[r2SCAN on r2SCAN+rVV10 geometries] pristine Cu(111), O atom (bonded to C and Hf; one of 2 alike) of intact adsorbed Hf(OMe)4, areal coverage of 1.14 per square nanometer: Bader charge of O (ground state) = -1.17 e, range of the initial-state O 1s shifts over the like atoms (highest less lowest) = 0.33 eV
[scalar-relativistic PBE0] free pair of neutral copper and lead atoms, zero of energy at infinitely separated atoms, lowest electronic state obtained (remark: not checked against measurements; lacks spin-orbit coupling, which matters here): interaction energy (1.6 Å apart) = 12.00 eV, interaction energy (1.8 Å apart) = 3.623 eV, interaction energy (2 Å apart) = 0.081 eV, interaction energy (2.2 Å apart) = -1.336 eV
[r2SCAN+rVV10] 3R-MoS2 [R3m], Ni on Mo's site: unpaired electrons (charge +1) = 1, unpaired electrons (charge 0) = 2, local moment on the Ni atom (charge +1, in its PAW sphere) = 0.08 μB, local moment on the Ni atom (charge 0, in its PAW sphere) = 0.11 μB
[PBEsol] anatase TiO2 with 1 Zr for Ti in 8 formula units, stress-free, space group P-42m, the ideal anatase cell's axes a ≤ b (remark: the same calculation in PBEsol on the r2SCAN+rVV10 structure missed its lab check): optical permittivity along a = 6.55, optical permittivity along b = 6.55, optical permittivity along c = 5.94
[HISS] absorbed moisture (a single H2O, molecular or as two -OH groups) in amorphous indium-gallium-zinc oxide with a metal atom ratio of 3:2:1, averaged over sites neighbouring voids (remark: a learned potential made the glass; not checked against measurements, and a related check on crystals missed): energy as two hydroxyls less that as the whole molecule = -0.55 eV
[CCSD(T)//PBE0-D3(BJ)] gas-phase reaction AlH2I → AlHI + H (remark: not checked against measurements): reaction enthalpy at 298 K = 346.2 kJ/mol
[PBE0-D3(BJ)//ωB97X-D3(BJ)] gas-phase dissociation MoCp2Br → MoCpBr + Cp (remark: not checked against measurements): bond dissociation energy at 0 K = 3.57 eV
[r2SCAN ΔSCF on r2SCAN+rVV10 geometries] Ru(0001) with one hcp-bound O atom per four top-layer Ru atoms (2×2 periodicity), surface Ru atom (bonded to O and 9 Ru, and to N of the adsorbate; 0.9 Å below the adsorbate-free surface's top heavy atom; one of 2 alike) beside the adsorbed product of the step Ti(NMe2)4 → Ti(NMe2)3* + NMe2*, areal coverage of 0.99 per square nanometer (remark: its lab check passed, but had no case like this; the product may have lower forms): core-level Ru 3d5/2 binding energy (from the Fermi level, calibrated to one measured line) = 280.17 eV, core-level Ru 3d5/2 binding-energy shift (relative to the substrate's own line) = 0.17 eV, initial-state part of the Ru 3d5/2 shift (relative to the substrate's own line) = 0.16 eV, final-state (screening) part of the Ru 3d5/2 shift (relative to the substrate's own line) = 0.01 eV
[HSE06 ΔSCF on r2SCAN+rVV10 geometries] hydroxyl-covered (0001) face of alpha-Al2O3 bearing 15.3 bridged OH groups per square nanometre, Ru atom (in C8H8O2Ru; bonded to 6 C, and to O of the surface) of the adsorbed product of the step Ru(chd)(CO)3 → Ru(chd)(CO)2* + CO (chd = 1,3-cyclohexadiene), areal coverage of 0.73 per square nanometer (remark: its lab check passed, but had no case like this; its calibration, in a metal, may not carry over; the product may have lower forms; less sure for a transition metal in a compound): core-level Ru 3d5/2 binding energy (from the vacuum level of the adsorbate-free surface, calibrated to one measured line) = 285.40 eV
[RPBE] copper cluster (n = 4) on a bare theta-phase TaN(0001) substrate with an tantalum-terminated surface, lowest-energy isomer identified, without surface reaction (remark: the same calculation in r2SCAN+rVV10 missed its lab check): binding energy per atom against isolated adatoms (positive if bound) = 0.10 eV, energy to detach one atom as an isolated adatom = 0.16 eV, energy per atom relative to the bulk metal = -0.35 eV, binding energy per atom against free atoms (positive if bound) = 3.39 eV, energy to split into adsorbed clusters of 2 and 2 atoms = 0.27 eV
[HSE06] 1T-hafnium disulphide [P-3m1], P interstitial defect (remark: a lower state may be missing; the guest may have taken a host atom's site; a further charge may be stable; this method missed its lab check): highest stable charge = 3 e
[RPBE//r2SCAN+rVV10] bare Co(0001) surface, etch step NF3(g) → 2 F (each on 3 Co) + NF (on 3 Co) (NF3 breaking its N-F bond), cell area 0.84 nm² (remark: not checked against measurements): adsorption energy before reaction (negative if bound) = 0.37 eV, reaction energy (from the separated reactants to the product) = -4.53 eV
[B3LYP-D4/C-PCM] P-O bond-breaking step in PSG wet etching by aqueous HF2⁻ (cluster model PO(OH)2-OSi(OH)3), 3 extra explicit H2O, [etchant] = 1 M, associative pathway (remark: this method missed its lab check): Gibbs energy rise at 25 °C (between the two points that set ωB97M-V's barrier) = 120.3 kJ/mol
[transition-state theory on optB88-vdW//r2SCAN+rVV10] amorphous Ta2O5 with 4.7×10¹⁴ OH/cm², reaction O-H* + Hf(OtBu)4 → O-Hf(OtBu)3* + tBuOH (Hf(OtBu)4 = tetrakis(tert-butoxo)hafnium), in-plane cell area 1.27 nm², pressure of the gas 10 Pa (remark: r2SCAN+rVV10 missed its lab check on sticking probabilities; a higher saddle may lie on the way; a lower path may exist; crowded by its periodic images; one patch of a glass that a learned potential made; the slab has a lower form): Arrhenius activation energy of the reaction from the adsorbed state (250 °C) = 0.11 eV, log10 of the rate constant of the reaction from the adsorbed state in s⁻¹ (250 °C) = 10.8, log10 of the reverse rate constant in s⁻¹ (250 °C) = 12.7, log10 of the reaction probability per collision (250 °C) = 0.0
[transition-state theory on rev-vdW-DF2//r2SCAN+rVV10] bare TiN(100) surface, reaction MoCl5 → MoCl4* + Cl* at a full inhibitor layer of butylphosphonic acid (bound by BuPO3H2 → PC4H10O3* + ½ H2; 5.6 per nm²), less one molecule per cell,, in-plane cell area 1.78 nm², pressure of the gas 10 Pa (remark: not checked against measurements; a product has no bond to the surface, and might desorb; an unconfirmed saddle; each molecule is taken to wait as the bound ion; with estimated vibrations): log10 of the reverse rate constant in s⁻¹ (400 °C) = 5.0
[r2SCAN] amorphous InGaZnO4, O atom (bonded to 2 Ga and 1 Zn; 3.00 Å from the defect) at interstitial H (charge +1; as a hydroxyl; nearest metals In at 2.6 Å, Ga at 2.7 Å, Zn at 2.7 Å, Zn at 2.8 Å and Ga at 3.0 Å) (remark: not checked against measurements; a learned potential made the glass; without the cell's charged background, about 0.2 eV higher per unit of positive charge; with the core hole its sign may differ): initial-state O 1s binding-energy shift (relative to its element's mean in the defect-free film) = 0.55 eV, initial-state O 1s binding-energy shift (relative to the same atom without the defect) = 0.34 eV
[scalar-relativistic LDA] free pair of neutral hydrogen and hafnium atoms, lowest state identified, atoms colliding head-on, vs. initial relative kinetic energy (remark: not checked against measurements; lacks spin-orbit coupling, which matters here): distance of closest approach (at 1 eV) = 1.213 Å, distance of closest approach (at 3 eV) = 1.132 Å, distance of closest approach (at 10 eV) = 0.964 Å, distance of closest approach (at 30 eV) = 0.760 Å, distance of closest approach (at 100 eV) = 0.539 Å
[scalar-relativistic LDA] free pair of neutral bromine and molybdenum atoms, zero of energy at infinitely separated atoms, lowest electronic state obtained (remark: not checked against measurements): interaction energy (0.7 Å apart) = 696.4 eV, interaction energy (0.8 Å apart) = 432.8 eV, interaction energy (0.9 Å apart) = 276.7 eV, interaction energy (1 Å apart) = 178.0 eV, interaction energy (1.1 Å apart) = 114.5 eV, interaction energy (1.2 Å apart) = 73.73 eV
[r2SCAN] amorphous multicomponent oxide with In, Ga and Zn cations in a mole ratio of 1:2:1, O atom (neighbours Ga at 1.96 Å (which has 5 O), In at 2.07 Å (5 O), In at 2.12 Å (6 O); 3.97 Å from the defect) at an O vacancy (charge 0; the missing O was bonded to 2 Ga and 1 Zn; nearest metals Zn at 1.6 Å, Ga at 1.6 Å, Ga at 1.6 Å, Ga at 3.1 Å and Ga at 3.3 Å) (remark: such values missed their lab check; a learned potential made the glass): quadrupole coupling C_Q of ¹⁷O = 5.37 MHz, field-gradient asymmetry η = 0.73
[PBEsol ΔSCF on r2SCAN+rVV10 geometries] a-SiO2 with OH coverage of 4.1 nm⁻², C atom (in C2H8NOSi; bonded to 3 H and N; one of 2 alike) of the adsorbed product of the step O-SiH(NMe2)2* + H2O → O-SiH(NMe2)(OH)* + HNMe2 (earlier: SiH(NMe2)3 binds at O-H and loses NMe2 as HNMe2), areal coverage of 0.69 per square nanometer (remark: its lab check passed, but had no case like this; one small patch, and a learned potential made the glass; the surface is metastable, as it has a lower form; the product may have lower forms): core-level C 1s binding energy (from the vacuum level of the adsorbate-free surface, calibrated to one measured line) = 291.26 eV
[harmonic transition-state theory on rev-vdW-DF2] dissociation of SiHI* into SiI* and H* on Si-terminated hexagonal MoSi2(10-11) (remark: this method missed its lab check on barriers; the surface itself rearranges; no saddle was found on the path): log10 of the forward rate constant in s⁻¹ (200 °C) = 12.2, log10 of the forward rate constant in s⁻¹ (300 °C) = 12.5, log10 of the forward rate constant in s⁻¹ (400 °C) = 12.6
[LDA] In-doped wurtzite Ga0.75Sc0.25N with In on 8.33% of cation sites, stress-free, Ga32Sc12In4N48 SQS supercell, one configuration (remark: not checked against measurements): longitudinal sound speed along c at open circuit = 7.06 km/s
[r2SCAN + T-matrix and Boltzmann transport] cubic diamond (carbon), substitutional La, 1×10²⁰ cm⁻³ of defects in the -1 charge state, neglecting phonon-carrier scattering (remark: this method missed its lab check on dopants that give free carriers): mean phonon-defect scattering rate from the force-constant change alone (4 THz) = 2.1 ns⁻¹, mean phonon-defect scattering rate from the force-constant change alone (6 THz) = 15 ns⁻¹, mean phonon-defect scattering rate from the force-constant change alone (8 THz) = 86 ns⁻¹, mean phonon-defect scattering rate from the force-constant change alone (12 THz) = 370 ns⁻¹, mean phonon-defect scattering rate from the force-constant change alone (16 THz) = 180 ns⁻¹, mean phonon-defect scattering rate from the force-constant change alone (24 THz) = 150 ns⁻¹
[HSE06 on r2SCAN geometries] silicon carbide [F-43m], slip by 1/2[1-10] on the (111) plane, shuffle set, n = 2×10²⁰ cm⁻³ (remark: not checked against measurements): unstable stacking fault energy (also relaxed sideways) = 3826 mJ/m²